| Crystal | System | Functional | Remark | Smallest-magnitude principal value of the ⁷³Ge hyperfine tensor [MHz] | Principal HFCC A(⁷³Ge), intermediate in magnitude [MHz] | Largest-magnitude principal value of the ⁷³Ge hyperfine tensor [MHz] |
|---|---|---|---|---|---|---|
| tetragonal GeO2 | V_O-Si_Ge associate, charge +1, spin 1/2, about C2v symmetry, nucleus: Ge with 6 O at 1.88 to 1.93 Å, 3.41 Å from the atom with the most spin | hybrid DFT (HSE06) | this charge is never the stable one; the isotropic part lacks core polarization | -37.8 | -37.9 | -42.3 |
| Ge-I | Fe_i, at the measured lattice, charge +1, spin 3/2, about C3v symmetry, nucleus: Ge with 4 Ge at 2.44 to 2.45 Å, 4.75 Å from the atom with the most spin, mean of 3 alike | hybrid DFT (HSE06) | the isotropic part lacks core polarization | -1.32 | -1.33 | -1.73 |
| zinc-blende SiGe | Ag_Si, an ordered alloy, charge -2, spin 1/2, about C1 symmetry, nucleus: Ge with 3 Si at 2.36 to 2.40 Å and 1 Ag at 2.46 Å, 3.93 Å from the atom with the most spin | hybrid DFT (HSE06) | the isotropic part lacks core polarization | -28.3 | -28.8 | -42.9 |